| Compound | System | Method | Remark | Result |
|---|---|---|---|---|
| O vacancy in the interfacial region between Al₂O₃ and the Ga-terminated GaAs(001) substrate | 0.1 Å into the amorphous Al2O3 from interface 2, the lower cation-terminated (001) face of GaAs against Al2O3, at a site bonded to 1 Al + 2 Ga | HSE06 | one site in one model; one charge is only metastable; the glass itself may hold the carrier; this method missed its lab check | transition level above valence band of GaAs (0/-1) 1.54 eV; transition level below conduction band of GaAs (0/-1) -0.29 eV; transition level above valence band of amorphous Al2O3 (0/-1) 4.30 eV; transition level below conduction band of amorphous Al2O3 (0/-1) 1.13 eV; transition level above valence band of GaAs (-1/-2) 1.61 eV; transition level below conduction band of GaAs (-1/-2) -0.36 eV |
| As vacancy near the interface of pseudomorphic Al₀.₂₅Ga₀.₇₅As on GaAs(001) | 6.4 Å into the GaAs from interface 1, at a site bonded to 4 Ga | HSE06 | one site in one model; a metastable level; this method missed its lab check | transition level above valence band of GaAs (+3/+2) 0.09 eV; transition level below conduction band of GaAs (+3/+2) 1.16 eV; transition level above valence band of Al0.25Ga0.75As (+3/+2) 0.23 eV; transition level below conduction band of Al0.25Ga0.75As (+3/+2) 1.34 eV; transition level above valence band of GaAs (+1/0) 0.75 eV; transition level below conduction band of GaAs (+1/0) 0.50 eV |